## a-InGaZnO4 cooled at a rate of 270 × 10¹² K/s, Zn atom (bonded to 5 O; to 4 O without the defect; 3.47 Å from the defect) at an O vacancy holding one H (charge -1; as H on metal; the missing O was bonded to 2 In and 2 Zn; nearest metals Zn at 1.9 Å, In at 2.0 Å, In at 2.5 Å, Zn at 2.8 Å and In at 3.5 Å)
HSE06 on r2SCAN geometries results
remark: such values missed their lab check; a learned potential made the glass; metals trap two of the electrons, and in HSE06 such forms are almost never as stable as charge +1; includes a lasting rearrangement of the glass
nuclear quadrupole coupling constant C_Q of ⁶⁷Zn: 22.7 MHz